* Y2ScAlN4 (R-3m), substitutional C impurity at the N site (next to 3 Al and 3 Y), substitution level 1/16: MACE-MPA-0 (machine-learned potential) substitution energy 3.20 eV
* CrB (Cmcm), substitutional W impurity at the Cr site, substitution level 1/12: DFT (PBEsol) substitution energy 0.54 eV
* BN (Cmc2_1), substitutional C impurity at the N site, doped at 1 in 16, biaxially strained by +1% in the (11-20) plane: DFT (PBEsol) substitution energy 4.60 eV
* TiNb2N3 (P2_1/m), substitutional vanadium impurity at the Ti site, substitution level 1/4: DFT (PBEsol) substitution energy 1.33 eV
* NiTe2 (Pa-3), Cr substituting for Ni, 1 in 8: DFT (PBEsol) (remark: doubtful) substitution energy 0.75 eV
* Lu2TaNbO8 (P2), N substituting for O (site 1 of 4), 1 in 16: r2SCAN+rVV10 (remark: doubtful: it includes the strain energy of another functional's geometry) substitution energy 5.32 eV
* Sb3TeSe2 (P-3m1), P substituting for Te, 1 in 8: PET-OMat-S+D3(BJ) (machine-learned potential) substitution energy 0.70 eV
* Hf5C2N3 (C2/m), substitutional S impurity at the N site (site 2 of 2), substitution level 1/9: DFT (PBEsol) (remark: doubtful: it includes the strain energy of another functional's geometry) substitution energy 2.06 eV